With DFT-r2SCAN, we obtain for Ti4WIr3 in I4/mmm a density ρ of 13.19 g/cm^3, a mean distance to the closest neighbouring atom of 2.680 Å, a lattice constant a of 4.412 Å, a c-axis lattice parameter of 12.31 Å and an average distance from the W site to its 8 nearest neighbors of 2.684 Å.

Calculations on ordered Cs0.5Rb0.5CN in Pmm2 with r2SCAN0 (remark: doubtful: the cell and its end members may not have kept one structure) yield an excess enthalpy over a mechanical mixture of Pmmn RbCN and Pmmn CsCN of 10.06 meV/atom.

With DFT-r2SCAN, we obtain for TiMnAlGa in I4/mmm a N(E) within ~0.4 eV of E_F of 0.632 states/eV per atom, a spin polarization near the Fermi level of -20.34 % and a largest atomic spin magnetic moment of 3.421 μ_B.

Calculations on ordered Mg0.75Zn0.25O in P-6m2 with DFT-r2SCAN yield a calculated electronic band gap of 3.01 eV.

Calculations on Ta3NbAs4 in C2 with DFT-r2SCAN yield a bulk modulus K of 184 GPa.

With DFT-r2SCAN, we obtain for AgHg2Cu3 in P-3m1 a volume of 15.5 Å3/atom.

Calculations on TiSi3C4 in P3m1 (+2.4% axial strain in the [0001] direction) with PET-OMAD-S (machine-learned potential) yield a strain energy of 7.790 meV/atom and a uniaxial normal stress (compression negative) of 9.070 GPa.

Calculations on ordered In0.5Sc0.5BN2 in I-42m with DFT-HSE06 yield a calculated electronic band gap of 3.31 eV.

Calculations on LaY4Si2O12 in C2/m with DFT-HSE06 (remark: doubtful: the cell and its end members may not have kept one structure) yield an excess enthalpy over a mechanical mixture of C2/m Y5Si2O12 and C2/m La5Si2O12 of -5.796 meV/atom.

Calculations on MgInGa4S8 in F-43m (-1% axial strain in the [111] direction) with MVS yield a N(E) within ~0.4 eV of E_F of 0.174 states/eV per atom.

With DFT-PBEsol, we obtain for Pb2LaNbO6 in I4/m (remark: without LO-TO splitting) a top zone-centre optical mode of 759 cm^-1.

With N12, we obtain for LaAlSe2 in P21/m (remark: doubtful) an ε_∞ (isotropic average) of 13.92 and a long-wavelength index of refraction (isotropic average) of 3.731.